Within HSE06, KCoO₂ (P4/nmm, #129) (remark: not the ground state; without LO-TO splitting) is found to have an ω_max(Γ) of 811 cm^-1.